{"formula": "Zn4Ni5", "sg": "I4/mmm", "xc": "r²SCAN", "minimum Ni–Zn interatomic distance [Å]": 2.40, "minimum Ni–Ni interatomic distance [Å]": 2.49}
{"formula": "magnesium zirconate", "sg": "Pnma", "xc": "r2SCAN shifted to the HSE06 gap", "direct absorption onset at α = 1 μm⁻¹ [eV]": 5.82, "calculated absorption edge offset above E_g [eV]": 0.17, "direct absorption onset at α = 10 μm⁻¹ [eV]": 6.09, "direct-transition absorption coefficient α(589 nm) [per μm]": 0.00, "ideal solar cell efficiency η (thickness L = 0.5 μm, direct absorption) [%]": 0.0}
{"formula": "Sn2Al3IrY3", "sg": "P-62m", "xc": "r²SCAN", "lightness (L*)": 75, "CIE 1976 a* coordinate": 2, "CIE b*": -1, "C*": 2}
{"formula": "WV2Nb6", "sg": "P-1", "xc": "r²SCAN", "minimum Nb–V interatomic distance [Å]": 2.72, "minimum Nb–W interatomic distance [Å]": 2.77, "minimum Nb–Nb interatomic distance [Å]": 2.78}
{"formula": "MnAs2Te4", "sg": "C2/m", "xc": "r2SCAN+rVV10 shifted to the HSE06 gap", "n_∞": 4.60, "ε_∞": 21.1, "RI at 589 nm": 5.15, "zero-frequency electronic birefringence Δn(0)": 0.844, "Δn at 589 nm": 1.210, "direct absorption onset at α = 1 μm⁻¹ [eV]": 1.20}
{"formula": "Cu2ZrY", "sg": "P4/mmm", "xc": "r²SCAN", "Bader partial charge averaged over Y sites [e]": 1.50, "Bader partial charge averaged over Zr sites [e]": 1.33, "Bader partial charge averaged over Cu sites [e]": -1.41}
{"formula": "C16H20MnN10O4S2", "sg": "P-1", "xc": "r2SCAN+rVV10", "minimum O–H interatomic distance [Å]": 0.97, "minimum N–H interatomic distance [Å]": 1.01, "minimum C–H interatomic distance [Å]": 1.08, "minimum C–N interatomic distance [Å]": 1.18, "minimum C–O interatomic distance [Å]": 1.25, "minimum C–C interatomic distance [Å]": 1.38}
{"formula": "TlUSe2Cl", "sg": "P21/m", "xc": "r2SCAN+rVV10", "energy above the hull (EAH) [meV per atom]": 29, "atomisation energy per atom [eV/atom]": 4.40, "mass density [g/cc]": 6.73}
{"formula": "rubidium metaborate", "sg": "R-3c", "xc": "r2SCAN + spin-orbit coupling", "r2SCAN-calculated gap including spin-orbit effects [eV]": 4.56}
{"formula": "AlPd2MgBa2", "sg": "Ibam", "xc": "r2SCAN+rVV10", "K_0 [GPa]": 21}
{"formula": "Ga2IrRuSr", "sg": "I-4m2", "xc": "r²SCAN", "Sr-site V_zz [×10²¹ V/m²]": -7.68, "Sr quadrupolar asymmetry parameter η_Q": 0.00, "Sr NQCC (absolute value) [MHz]": 56.6, "highest nuclear quadrupole resonance frequency of strontium [MHz]": 9.44, "Ru-site V_zz [×10²¹ V/m²]": 5.07, "Ru quadrupolar asymmetry parameter η_Q": 0.00}
{"formula": "PdLaCa2Ba", "sg": "P4/mmm", "xc": "r²SCAN", "electronic DOS at the Fermi energy [per eV per atom]": 0.68}
{"formula": "BiRh2Sb", "sg": "P21/c", "xc": "r²SCAN", "Sb NQCC (absolute value) [MHz]": 113, "highest nuclear quadrupole resonance frequency of antimony [MHz]": 31.7}
{"formula": "ZnCu2Pt", "sg": "I-4m2", "xc": "r²SCAN", "imaginary part of the interband dielectric function at 3 eV": 9.0, "imaginary part of the interband dielectric function at 5 eV": 6.1}
{"formula": "Fe2Ti3VP6O24", "sg": "P1", "xc": "r2SCAN+U", "minimum P–O interatomic distance [Å]": 1.50, "minimum Ti–O interatomic distance [Å]": 1.86, "minimum V–O interatomic distance [Å]": 1.94, "minimum Fe–O interatomic distance [Å]": 2.12}
{"formula": "ThRuHg", "sg": "Cmcm", "xc": "r²SCAN", "Fermi-level density of states g(E_F) in the presence of SOC [per eV per atom]": 0.42}
{"formula": "Fe3Mo2Si", "sg": "P63/mmc", "xc": "r²SCAN", "calculated E_gap [eV]": 0.00}
{"formula": "CuPt2Ni3", "sg": "C2/m", "xc": "r²SCAN", "saturation magnetization [T]": 0.47, "degree of spin polarisation at the Fermi energy [%]": -71}
{"formula": "SnAg6Mg8", "sg": "R-3", "xc": "r²SCAN", "unscreened intraband plasma energy [eV]": 4.80, "lowest of the three principal unscreened plasma energies [eV]": 4.30, "lowest-energy plasmon [eV]": 9.15, "negative of the ratio of the real to the imaginary part of the permittivity at 633 nm": 0.75, "solar absorptance α_s (opaque) [%]": 27, "T_lum (film thickness 10 nm) [%]": 27}
{"formula": "SnRhY2", "sg": "P21/m", "xc": "r²SCAN", "Y 4d orbital occupancy per atom": 1.9, "occupied Y 4d band center relative to the Fermi level [eV]": -1.92, "Rh 4d orbital occupancy per atom": 8.4, "occupied Rh 4d band center relative to the Fermi level [eV]": -2.44, "Sn 5s orbital occupancy per atom": 1.4, "occupied Sn 5s band center relative to the Fermi level [eV]": -7.60}
{"formula": "RbEuSe2O8", "sg": "C2/m", "xc": "r²SCAN", "Rb-site V_zz [×10²¹ V/m²]": -3.46, "Rb quadrupolar asymmetry parameter η_Q": 0.15, "Rb NQCC (absolute value) [MHz]": 11.2, "highest nuclear quadrupole resonance frequency of rubidium [MHz]": 5.60, "Se-site V_zz [×10²¹ V/m²]": -5.60, "Se quadrupolar asymmetry parameter η_Q": 0.27}
{"formula": "In5I6", "sg": "C2/m", "xc": "r2SCAN+rVV10", "minimum In–I interatomic distance [Å]": 3.28}
{"formula": "Ru2Ca2As2N", "sg": "C2/m", "case": "99Ru Mössbauer effect", "xc": "r²SCAN", "isomer shift at Ru nuclei with respect to a metallic Ru absorber [mm/s]": -0.32, "nuclear quadrupole coupling constant of ruthenium [mm/s]": 0.22, "Ru-site V_zz [×10²¹ V/m²]": 2.85, "Ru quadrupolar asymmetry parameter η_Q": 0.47}
{"formula": "HoDy2Li3Se6", "sg": "C2/m", "xc": "r2SCAN shifted to the HSE06 gap", "n_∞": 2.47, "ε_∞": 6.10, "RI at 589 nm": 2.64, "zero-frequency electronic birefringence Δn(0)": 0.109, "Δn at 589 nm": 0.149, "direct absorption onset at α = 1 μm⁻¹ [eV]": 3.52}